{"compound": "O interstitial near the amorphous HfO2/amorphous In2O3 interface", "system": "1.4 Å into the amorphous In2O3 from interface 1, bonded to 2 In + 1 O at charge +2, bonded to 4 In at charge -2", "method": "r²SCAN", "remark": "one site in one model; includes a wider rearrangement of the stack; the defect moves or rebonds away from this site; not converged with the cell's size; its depth differs with its charge; the same calculation in HSE06 missed its lab check", "effective electron correlation energy, U_eff, of the defect in charge state +1 [eV]": -0.35}